The removal of one surface atom as AlF3(g) on initially bare amorphous Al<sub>2</sub>O<sub>3</sub> slab with 7.2 O/nm² removed and 2 F added in place of each (periodic surface cell, 1.11 nm² in area) was studied in HSE06//r2SCAN+rVV10 (remark: not checked against measurements; a rebuilt layer, which a real surface needn't reach; an upper bound; one patch of a glass that a learned potential made; the slab may be too thin), where its removal energy at the easiest site found, with any ligands taken from the surface equals 4.61 eV.

Within harmonic transition-state theory on r2SCAN+rVV10//rev-vdW-DF2, the reaction Al(C2H5)(dmap)* → Al(C2H5)* + dmap* on Al/Ni-terminated NiAl(110) (dmap: 1-dimethylamino-2-propoxide) (remark: the same calculation in rev-vdW-DF2 missed its lab check on barriers; DFT didn't follow the whole path) is found to have a log10(k<sub>f</sub>/s⁻¹) at 200 °C of 0.3, a log10(k<sub>f</sub>/s⁻¹) at 300 °C of 2.5, a log10(k<sub>f</sub>/s⁻¹) at 400 °C of 4.1 and a log₁₀(k_−1/s⁻¹), reverse step, per site with θ = 1 for each reacting adsorbate, T = 300 °C of 8.6.

Within a mean-field microkinetic model on r2SCAN+rVV10//rev-vdW-DF2 (worse than guessing on published processes), the thermal ALD cycle MoF<sub>5</sub> → purge → Si<sub>3</sub>H<sub>8</sub> → purge for Mo<sub>3</sub>Si on the Si-terminated (110) surface of Mo<sub>3</sub>Si (doses: 10 Pa for 2 s then 100 Pa for 10 s, with 5 s purges) (remark: this model missed its lab check; growth from the precursor alone may be false; some by-products' volatility is assumed; saturation is unsure, as dense layers rebuild the surface; self-limited growth, off the film's composition; the amount may depend on the film's assumed reach) is found to have a net Mo atom uptake per ALD cycle at 300 °C of 15 atoms/nm², a net Si atom uptake per ALD cycle at 300 °C of 29 atoms/nm², a net Mo atom uptake per ALD cycle at 400 °C of 13 atoms/nm² and a net Si atom uptake per ALD cycle at 400 °C of 26 atoms/nm².

the aqueous equilibrium [In(H2O)6]³⁺ + CH4N2O ⇌ [In(CH4N2O)(H2O)5]³⁺ + H2O (ligand, in any protonation state: urea) was studied in DLPNO-CCSD(T)/CBS//B3LYP-D4 plus ωB97M-V/SMD solvation with no outer waters (remark: the same calculation in ωB97M-V/SMD missed its lab check; the method's mean absolute error on like measurements is 9.5 log units), where its log K for binding at 25 °C equals 2.2.

Within r2SCAN on r2SCAN+rVV10 geometries, reacted acetic acid (split into C2H3O2 (on Y) and H (on O)) on Y<sub>2</sub>O<sub>3</sub>(111) (bixbyite, clean surface) (coverage = 0.52/nm2) (remark: other products may be lower) is found to have an adsorbate-induced vacuum level shift relative to the adsorbate-free surface of -0.27 eV.

single Pd atom on freestanding 1T-HfS<sub>2</sub> monolayer with two S vacancies at nearest sites on opposite faces was studied in RPBE on r2SCAN+rVV10 geometries (remark: the same calculation in r2SCAN+rVV10 missed its lab check), where its binding energy at the most stable site, relative to the free atom (positive = bound) equals 4.05 eV, its saddle-point energy for passing through, measured from the free-atom limit equals -2.50 eV, its energy change from an adatom on the pristine sheet to the most stable site equals -1.54 eV and its energy of the penetration transition state referenced to the adatom on the pristine sheet equals 0.01 eV.

Within LAK on r2SCAN geometries, InP (F-43m) with Si on 3.12% of the P sites (6.1×10²⁰ cm⁻³) (periodic array of neutral dopants, at the undoped r2SCAN+rVV10 lattice, no spin-orbit coupling) (remark: not checked against measurements) is found to have a free holes per dopant of 1.

SnO<sub>2</sub> (P42/mnm) with a substitutional bromine concentration of 1.1×10²¹ cm⁻³ (2.08% of the oxygen positions) (periodic array of neutral dopants, at the undoped r2SCAN lattice, site symmetry m, no spin-orbit coupling) was studied in HSE06 on r2SCAN geometries (remark: not checked against measurements; another form is close in energy, and other methods may prefer it), where its E<sub>F</sub> − E<sub>C</sub> equals 1.352 eV.

the gas-phase dissociative ionization e⁻ + IrCp(CO)(NMe3) → IrCp(CO) + NMe3⁺ + 2 e⁻ was studied in B2GP-PLYP-D3(BJ)//ωB97X-D3(BJ) (remark: not checked against measurements; a ground state's spin is unsure), where its thermodynamic threshold (T = 0 K) equals 9.72 eV.

Within HSE06-D3(BJ)//r2SCAN+rVV10, the reaction Ru(EtCp)* + H2 → RuH(EtCp)* + H* (with that H on an atom that held the fragment) on amorphous Si3N4 with 4.3 NH2 and 4.3 NH per nm², carrying the product of N-H* + Ru(EtCp)2 → N-Ru(EtCp)* + EtCpH (1.16 nm² of surface per supercell) (remark: not checked against measurements; its edge-sharing tetrahedra may be unusually reactive; one patch of a glass that a learned potential made; the precursor's own reaction is doubtful; the reference surface relaxed to a lower form; the slab has a lower form) is found to have an energy of the transition state with respect to the separated reactants of 0.21 eV and a ΔE<sub>rxn</sub> (separated reactants → adsorbed products) of -0.57 eV.

Within PBEsol + Landauer transport, Ru at the Σ9 (221)[1-10] symmetric tilt boundary in face-centred cubic Cu (solute in place of Cu, solute density per area 5.21 nm⁻²) (remark: the same calculation in r2SCAN missed its lab check on pure metals' clean boundaries; the solute hardly binds there; the solute's site lies off the boundary plane; may not be converged) is found to have a change in specific resistance relative to the clean grain boundary of 0.364 fΩ m², an area-specific resistance of 0.610 fΩ m², an average reflection probability R of 41.1 % and a Landauer–Büttiker conductance per unit area of 0.6730 ×10¹⁵ S/m².

An O atom (of a hydroxyl; neighbours Zn at 2.12 Å (which has 4 O), In at 2.19 Å (5 O), In at 2.20 Å (6 O); H at 0.982 Å; 0.98 Å from the defect) at interstitial H (charge +1; as a hydroxyl; nearest metals In at 2.5 Å, In at 2.6 Å, Zn at 2.8 Å, In at 3.1 Å and Ga at 3.3 Å) in amorphous oxide with a metal composition of In:Ga:Zn = 10:1:1 (broadening width 1 eV, energies corrected to reproduce the experimental peak in ZnO) was studied in r2SCAN with a full core hole (remark: such values missed their lab check; a learned potential made the glass), where its onset energy of the oxygen K-edge NEXAFS spectrum at the 0.25 Mb level equals 533.74 eV, its center of mass of the O K-edge XAS spectrum between 528 and 548 eV equals 539.06 eV, its location of the 1st of 3 maxima in the O K-edge absorption cross-section equals 535.5 eV, its O K-edge absorption peak energy (2nd of 3 peaks) equals 537.4 eV and its photon energy at the 3rd of 3 O K-edge absorption maxima equals 540.4 eV.

An O atom (bonded to 1 In and 3 Zn; 3.33 Å from the defect) at interstitial H (charge -1; as a hydroxyl; nearest metals Zn at 2.3 Å, Zn at 2.3 Å, Zn at 2.6 Å, Zn at 2.7 Å and Zn at 2.9 Å) in amorphous In-Zn-O with In:Zn = 1:5 was studied in r²SCAN (remark: such values missed their lab check; a learned potential made the glass; it may ionize in a larger cell; metals trap two of the electrons, and in HSE06 such forms are almost never as stable as charge +1), where its ¹⁷O quadrupolar coupling constant C_Q equals 2.75 MHz and its electric-field-gradient (EFG) asymmetry η equals 0.51.

gaseous HfF3(NMe2) (name: (dimethylamido)trifluorohafnium) was studied in ωB97X-D3(BJ), where its Hirshfeld partial charge on hafnium equals 0.93 e, its Hirshfeld charge q(F) per atom equals -0.29 e and its NMe₂ fragment Hirshfeld charge equals -0.07 e.

a single gas-phase pair of neutral Pd and Sb atoms (lowest-energy electronic solution found, vs. two non-interacting atoms) was studied in scalar-relativistic PBE0 (remark: not checked against measurements), where its interaction energy at a separation of 0.8 Å equals 651.2 eV, its interaction energy at a separation of 0.9 Å equals 409.1 eV, its interaction energy at a separation of 1 Å equals 263.6 eV, its interaction energy at a separation of 1.1 Å equals 171.8 eV, its interaction energy at a separation of 1.2 Å equals 110.6 eV and its interaction energy at a separation of 1.3 Å equals 70.05 eV.

Within r²SCAN, substitutional Zr on the Mg site in Mg1 Se8 Zn7 in F-43m, No. 216 (alloy with ordered site occupancies) is found to have a Bader charge of the Zr atom in charge state +2 of 2.00 e, a Bader charge of the Zr atom in charge state +1 of 1.74 e and a Bader charge of the Zr atom in charge state 0 of 1.42 e.